Q: What does r2SCAN give for ZrTiCo2Sb2 (Pm)?
A: The hole mass 3° off the a-axis is 1.4 mₑ, the m_h* along b is 1.5 mₑ and the valence-band hole effective mass at an angle of 3° to the reciprocal axis c* is 1.9 mₑ.

Task: estimate the r2SCAN result for Y₃Ag₃SnS₈ (R-3m).
Answer: effective mass of holes in the a–b plane 0.73 mₑ and hole mass parallel to the c-axis 0.56 mₑ

Q: What does r²SCAN+U give for BiCrO₄ (Cmcm)?
A: The hole mass parallel to the c-axis is 3.3 mₑ, the hole effective mass along the a axis is 4.3 mₑ and the m_h* along b is 4.4 mₑ.

Task: estimate the r²SCAN+U result for Na₂TiCl₄ (Pbam).
Answer: hole mass parallel to the c-axis 13 mₑ, m_h* along b 16 mₑ and hole effective mass along the a axis 19 mₑ